transition-state theory on r2SCAN+rVV10 run on bare ruthenium(0001), reaction HfCpCl3 → C5H4Cl3Hf* + H* (by C-H scission; HfCpCl3 = trichloro(cyclopentadienyl)hafnium) at a full inhibitor layer of aniline (bound by aniline → C6H6N* + ½ H2; 1.9 per nm²), 10 Pa gas pressure, 1.57 nm² cell (remark: not checked against measurements; with estimated vibrations) finished: Arrhenius E_a of the reaction from the adsorbed state at 250 °C = 1.01 eV, log10 of the frequency factor for reaction of the adsorbed molecule in s⁻¹ at 250 °C = 13.3, common logarithm of the forward reaction rate coefficient (per second, from the adsorbed state) at 250 °C = 3.6, log10 of the rate constant of the reverse reaction in s⁻¹ at 250 °C = 7.5, log10 of the reaction probability at 250 °C = 0.0
CCSD(T)//ωB97X-D3(BJ) run on bond scission in a free SbCl₃(PH₃) molecule to form SbCl₃ and PH₃ (remark: not checked against measurements) finished: dissociation energy at 0 K = 0.12 eV